Computed values

formula & space group & case & method & remark & result \\
\hline
BaPtGa & P4/nmm & (100) face, 6.9 Å film & HSE & doubtful: it includes the strain energy of another functional's geometry & γ$_{surf}$ 0.62 J m⁻² \\
V$_{7}$W$_{2}$Mo$_{2}$ & C2/m & (100) face, 16.2 Å film & r²SCAN & - & mean nearest-neighbour (NN) spacing 2.541 Å; film thickness (nucleus to nucleus) 15.59 Å; minimum interatomic distance 2.324 Å \\
Hg$_{3}$Zn$_{3}$Se$_{2}$Te$_{4}$ & Pmm2 & neutral point defect Va$_{\mathrm{Hg}}$ (site 2 of 3), 24-atom cell & HSE & - & theoretical largest eigenvalue gap in the neighborhood of the Fermi level 1.174 eV; theoretical occupied-unoccupied gap 1.174 eV \\
Pd$_{3}$NiGe$_{4}$ & Pm & point defect Sn$_{\mathrm{Ge}}$ (next to 2 Ge, 2 Ni and 4 Pd), 1 in 16 & rev-vdW-DF2 & - & DOS near E$_{F}$ (about ±0.4 eV) 0.306 states/eV per atom \\
ThPd$_{2}$Ge$_{2}$ & I4/mmm & (100) face, 8.5 Å film & r²SCAN & - & mean nearest-neighbour (NN) spacing 2.614 Å; film thickness (nucleus to nucleus) 6.938 Å; minimum interatomic distance 2.466 Å \\
Pt$_{3}$In & C2/m & point defect Pb$_{\mathrm{In}}$, 1 in 8 & SCAN+rVV10 & - & DOS near E$_{F}$ (about ±0.4 eV) 0.655 states/eV per atom \\
Sc$_{5}$Ir$_{6}$Sn & C2/m & - & r²SCAN & - & DOS near E$_{F}$ (about ±0.4 eV) 0.289 states/eV per atom \\
TiRuAl$_{5}$ & P4/mmm & point defect Au$_{\mathrm{Ru}}$, 1 in 4 & HSE & - & DOS near E$_{F}$ (about ±0.4 eV) 0.306 states/eV per atom \\
K$_{2}$AcBiSe$_{4}$ & P2/m & neutral point defect Se$_{\mathrm{i}}$, 32-atom cell & HSE & - & theoretical largest eigenvalue gap in the neighborhood of the Fermi level 2.352 eV; theoretical occupied-unoccupied gap 2.352 eV \\
CaIrIn4 & Pmma & (001) surface, 14.9 Å film & r²SCAN & - & γ$_{surf}$ 0.94 J m⁻² \\
Ga$_{3}$AlN$_{3}$P & Pm & - & HSE & - & theoretical largest eigenvalue gap in the neighborhood of the Fermi level 0.785 eV; theoretical occupied-unoccupied gap 0.785 eV \\
AlSiP$_{3}$ & Pnma & (001) face, 12.1 Å film & LDA & - & ionization energy 5.29 eV \\
Y$_{2}$LuScO$_{6}$ & P$\bar{6}$m2 & neutral point defect Y$_{\mathrm{i}}$, 30-atom cell & GGA-PBEsol & - & theoretical largest eigenvalue gap in the neighborhood of the Fermi level 2.237 eV; theoretical occupied-unoccupied gap 0.000 eV \\
Y$_{8}$Si$_{3}$Te$_{3}$Se & R$\bar{3}$m & neutral point defect Va$_{\mathrm{Y}}$ (6-fold site), 30-atom cell, from the pure elements & r2SCAN+D3(BJ)-ATM & - & formation energy 4.56 eV \\
MoRuGe & P$\bar{6}$m2 & (11$\bar{2}$0) face, 4.2 Å film & r²SCAN & - & work function 4.53 eV \\
Ta$_{2}$Mo & P$\bar{3}$m1 & - & HSE & doubtful: it includes the strain energy of another functional's geometry & E$_{form}$ -0.11 eV/atom \\